Computed values

formula  case  functional  remark  log10 of the net rate per site in s⁻¹ at 150 °C, ignoring competing reactions  log10 of the net rate per site in s⁻¹ at 250 °C, ignoring competing reactions  log10 of the net rate per site in s⁻¹ at 350 °C, ignoring competing reactions
methylated amorphous SiO2 (a model of SiOCH), with 2.8 Si-CH3 and 1.4 OH per nm²  reaction C-H* + RuO4 → C-(RuO4·H)* at a full inhibitor layer of (dimethylamino)trimethylsilane (bound by SiMe3(NMe2) + H* → SiC3H9* + C2H7N; 0.7 per nm²), 1.45 nm² cell, gas at 10 Pa  transition-state theory on optB88-vdW//r2SCAN+rVV10  not checked against measurements; one patch of a glass that a learned potential made; the product can fall back, so it assumes a further step that takes 1 s; the slab may have a lower form; with estimated vibrations  -7.5  -6.8  -7.7
a-Si₃N₄ with an areal density of 4.3 per nm² for NH₂ and 4.3 per nm² for NH  reaction N-H* + Ru(dmpd)2 → N-Ru(dmpd)* + Hdmpd (Ru(dmpd)2 = bis(2,4-dimethylpentadienyl)ruthenium) at a full inhibitor layer of acetic acid (bound by AcOH + NH2* → C2H3O2* + NH3; 4.3 per nm²), less one molecule per cell,, 1.16 nm² cell, gas at 10 Pa  transition-state theory on HSE06-D3(BJ)//r2SCAN+rVV10  not checked against measurements; a spectator ligand has slipped on or left its metal; its edge-sharing tetrahedra may be unusually reactive; one patch of a glass that a learned potential made; the slab has a lower form; with estimated vibrations  -30.9  -25.4  -21.7